Simulation summary

Crystal & System & Theory & B–P nearest-neighbour bond length for charge +3 [Å] & B–P nearest-neighbour bond length for charge +1 [Å] & B–P nearest-neighbour bond length for charge -1 [Å] \\
\hline
3C-gallium phosphide & boron at an interstitial site & HSE06 & 1.93 & 1.86 & 1.91 \\